DFT results

Crystal & Space group & Method & Remark & Magnetization M [μB per atom] \\
\hline
TaRe4C5 & Amm2 & r2SCAN & - & 0.00 \\
Cu2Mo3TeS4 & P6/mmm & r2SCAN & the magnetic order is undecided & 0.15 \\
TeSeO4 & P21 & r2SCAN+rVV10 & - & 0.00 \\
YGa3N4 & Pmn21 & r2SCAN & - & 0.00 \\
Nb5N4 & P31m & r2SCAN+rVV10 & - & 0.00 \\
Cu2Ga2TaSe5 & P1 & r2SCAN+rVV10 & - & 0.00 \\
NaThFe4Si4 & P4/mmm & r2SCAN & - & 0.92 \\
VMo2Cr & P-3m1 & r2SCAN & - & 0.07 \\